hexagonal La2O3, Hf_La-Sr_La associate, most stable geometry for each charge state by r2SCAN meta-GGA (remark: unreliable, as a carrier is only weakly bound; depends on the cell's size; not checked against measurements) => P_min (q = -2, EF at VBM), lowest principal value of the elastic dipole tensor Pij (P > 0 for expansion) 2.5 eV, middle of the three eigenvalues of the elastic dipole P, charge state q = -2, Fermi level pinned at the VBM, P > 0 for expansion 3.3 eV, P1 in the -2 charge state for EF = Ev (elastic dipole principal values ordered P1 ≥ P2 ≥ P3, positive for dilatation of the crystal) 5.0 eV
4H-SiC (space group P6_3mc), Be_Si-Ga_Si associate, most stable geometry for each charge state by DD-r2SCAN (remark: the spin is unsure; not checked against measurements) => P_min (q = 0), lowest principal value of the elastic dipole tensor Pij (P > 0 for expansion) -5.1 eV, second-largest principal component of the elastic dipole tensor for charge state 0 (positive if the defect expands the lattice) 8.7 eV, highest principal component of the elastic dipole tensor, P_max (charge state 0, positive for expansion of the host) 12.7 eV
Ge, C_Ge-V_Ge associate, most stable geometry for each charge state by HSE06 hybrid DFT (remark: the spin is unsure) => P_min (q = 0), lowest principal value of the elastic dipole tensor Pij (P > 0 for expansion) -26.1 eV, second-largest principal component of the elastic dipole tensor for charge state 0 (positive if the defect expands the lattice) -15.2 eV, highest principal component of the elastic dipole tensor, P_max (charge state 0, positive for expansion of the host) -1.4 eV
Si, substitutional Au paired with vanadium at an interstitial site, most stable geometry for each charge state by r2SCAN meta-GGA (remark: the spin is unsure) => P_min (q = +1, EF at VBM), lowest principal value of the elastic dipole tensor Pij (P > 0 for expansion) 2.9 eV, middle of the three eigenvalues of the elastic dipole P, charge state q = +1, Fermi level pinned at the VBM, P > 0 for expansion 3.1 eV, P1 in the +1 charge state for EF = Ev (elastic dipole principal values ordered P1 ≥ P2 ≥ P3, positive for dilatation of the crystal) 11.3 eV
GaP, Cd_Ga-Mg_Ga associate, most stable geometry for each charge state by r2SCAN meta-GGA (remark: the pair may not be bound; not checked against measurements) => P_min (q = -2, EF at VBM), lowest principal value of the elastic dipole tensor Pij (P > 0 for expansion) 8.1 eV, middle of the three eigenvalues of the elastic dipole P, charge state q = -2, Fermi level pinned at the VBM, P > 0 for expansion 9.1 eV, P1 in the -2 charge state for EF = Ev (elastic dipole principal values ordered P1 ≥ P2 ≥ P3, positive for dilatation of the crystal) 9.8 eV
monoclinic ZrO2 (space group P2_1/c), F_O-Ge_Zr associate, most stable geometry for each charge state by HSE06 hybrid DFT (remark: not checked against measurements) => P_min (q = -1, EF at VBM), lowest principal value of the elastic dipole tensor Pij (P > 0 for expansion) 5.2 eV, middle of the three eigenvalues of the elastic dipole P, charge state q = -1, Fermi level pinned at the VBM, P > 0 for expansion 9.4 eV, P1 in the -1 charge state for EF = Ev (elastic dipole principal values ordered P1 ≥ P2 ≥ P3, positive for dilatation of the crystal) 12.8 eV
baddeleyite-type HfO2, In_Hf-H_i associate, most stable geometry for each charge state by r2SCAN meta-GGA (remark: not checked against measurements) => P_min (q = 0), lowest principal value of the elastic dipole tensor Pij (P > 0 for expansion) 2.5 eV, second-largest principal component of the elastic dipole tensor for charge state 0 (positive if the defect expands the lattice) 5.3 eV, highest principal component of the elastic dipole tensor, P_max (charge state 0, positive for expansion of the host) 8.7 eV
cubic CaF2, Co_i, lowest-energy structure on the migration pathway by DFT (PBEsol) (remark: the supercell may bias an open shell's anisotropy; not checked against measurements) => P_min (q = +1, EF at VBM), lowest principal value of the elastic dipole tensor Pij (P > 0 for expansion) 3.4 eV, middle of the three eigenvalues of the elastic dipole P, charge state q = +1, Fermi level pinned at the VBM, P > 0 for expansion 3.4 eV, P1 in the +1 charge state for EF = Ev (elastic dipole principal values ordered P1 ≥ P2 ≥ P3, positive for dilatation of the crystal) 9.1 eV